Q: What does r2SCAN+rVV10 with HSE06 band edges give for the 2D heterostructure HfS<sub>2</sub>/TeO<sub>2</sub>?
A: The electron barrier from TeO<sub>2</sub> into HfS<sub>2</sub> is -1.94 eV.

Task: estimate the r2SCAN+rVV10 with HSE06 band edges result for the 2D heterostructure MoSeS/HgI<sub>2</sub>.
Answer: electron barrier from HgI<sub>2</sub> into MoSeS -0.472 eV

Q: What does r2SCAN+rVV10 with HSE06 band edges give for the 2D heterostructure PtSeS/ZrSSe?
A: The electron barrier from ZrSSe into PtSeS is 0.347 eV.